Calculated properties

RbTaF₃ (No. 221) by DFT-PBE (remark: doubtful: a missing or small moment may come from starting with too little spin, or none) -> ρ 6.463 g/cm^3, nearest-neighbor distance averaged over all atoms 2.363 angstrom, unit-cell parameter a 4.364 angstrom, avg. NN distance at the Ta site (6 neighbors) 2.182 angstrom
Fe2In (Cmmm) by DFT-PBEsol (remark: not the ground state) -> ρ 8.939 g/cm^3, nearest-neighbor distance averaged over all atoms 2.520 angstrom, unit-cell parameter a 4.205 angstrom, b 7.342 angstrom, c-axis lattice parameter 2.726 angstrom, avg. NN distance at the In site (14 neighbors) 2.783 angstrom
MgSi₃ (No. 187) by DFT-PBE -> ρ 2.736 g/cm^3, nearest-neighbor distance averaged over all atoms 2.662 angstrom, unit-cell parameter a 3.016 angstrom, c-axis lattice parameter 8.365 angstrom, avg. NN distance at the Si site (12 neighbors) 2.849 angstrom
Mn₂PCl (No. 187) by DFT-PBE -> ρ 4.223 g/cm^3, nearest-neighbor distance averaged over all atoms 2.513 angstrom, unit-cell parameter a 3.536 angstrom, c-axis lattice parameter 6.404 angstrom, avg. NN distance at the P site (6 neighbors) 2.421 angstrom
Ga₂TeSe (No. 187), 35% unlike-species pairs, P-6m2 ordering by PBE+D3(BJ) -> ρ 5.301 g/cm^3, nearest-neighbor distance averaged over all atoms 2.513 angstrom, unit-cell parameter a 3.939 angstrom, c-axis lattice parameter 32.27 angstrom
rock-salt germanium carbide (No. 225) by r2SCAN+D3(BJ) -> ρ 6.943 g/cm^3, nearest-neighbor distance averaged over all atoms 2.163 angstrom, unit-cell parameter a 4.326 angstrom, shortest interatomic distance involving Ge 2.163 angstrom
BVO (BiVO₄) (No. 115) by DFT-PBE -> ρ 7.249 g/cm^3, nearest-neighbor distance averaged over all atoms 2.043 angstrom, unit-cell parameter a 3.468 angstrom, c-axis lattice parameter 6.168 angstrom, avg. NN distance at the V site (4 neighbors) 1.878 angstrom [observed: BiVO4 (pucherite, Pbcn): density 6.63 g/cm³ (calculated from unit cell, X-ray)]
triiron aluminide (Fe₃Al) (No. 225) by DFT-PBEsol -> ρ 7.030 g/cm^3, nearest-neighbor distance averaged over all atoms 2.462 angstrom, unit-cell parameter a 5.685 angstrom, avg. NN distance at the Al site (8 neighbors) 2.462 angstrom [observed: density 6.7 g/cm³, a = 5.78 Å (face-centred cubic)]